Simulation summary

[HSE06] Be5Si2N6 in No. 21: magnetic moment = 0.00 μB per atom
[r2SCAN+rVV10] Pt2ThSe4 in No. 9: magnetic moment = 0.00 μB per atom
[r2SCAN+rVV10] K2Se5 in No. 19: magnetic moment = 0.00 μB per atom
[r2SCAN] Mg(BF4)2 in No. 164: magnetic moment = 0.00 μB per atom